CsZnTlF4 (space group I4mm), uniaxial strain ε = +3% along [001] by SevenNet-0 (machine-learned potential) → E_strain 1.216 meV atom⁻¹, uniaxial stress (+ tensile, − compressive) 0.643 GPa
Ag2CdGeTe2Se2 (space group C2), +1.5% biaxial strain in (100), no Poisson relaxation by LDA → E_strain 3.505 meV atom⁻¹, mean biaxial stress (tension positive) 1.353 GPa
2H-carborundum (space group P63mc), uniaxial strain ε = +0.5% along [11-20] by PBEsol → E_strain 0.355 meV atom⁻¹, uniaxial stress (+ tensile, − compressive) 2.354 GPa
AgPS (space group Pnma), +2.4% biaxial strain in the (001) plane by PET-OMAD-S (machine-learned potential) → E_strain 4.827 meV atom⁻¹, mean biaxial stress (tension positive) 1.576 GPa
SrZrSO6 (space group P312), shear strain of +3.6% between the [11-20] and [0001] directions by PET-OMat-S (machine-learned potential) → E_strain 1.948 meV atom⁻¹, shear stress 1.243 GPa
ordered Rb0.5K2.5P (space group P3m1), +0.75% isotropic strain within the (0001) plane by PET-OMat-S+D3(BJ) (machine-learned potential) → E_strain 0.470 meV atom⁻¹, mean biaxial stress (tension positive) 0.282 GPa
ordered Hg0.6Zn0.4Te (space group I-4m2), under uniaxial strain of +2.4% in the [001] direction, other dimensions fixed by r2SCAN → E_strain 3.310 meV atom⁻¹, uniaxial stress (+ tensile, − compressive) 1.342 GPa
ordered Hg0.4Zn0.6S0.2Se0.8 (space group R3m), +1.2% isotropic strain within the (11-20) plane by vdW-DF-C09 → E_strain 1.864 meV atom⁻¹, mean biaxial stress (tension positive) 1.062 GPa